Simulation summary

silicon (space group Fd-3m), undissociated 60° dislocation, Burgers vector 1/2⟨110⟩, line along ⟨110⟩, glide plane (111), core structure: glide set, with a 5/7 ring and its core atoms paired along the line, dipole array with cores 18 Å apart / r2SCAN (remark: not checked against measurements) / minimum Si-Si bond length in the core: 2.28 Å / max. Si-Si bond length (dislocation core): 2.54 Å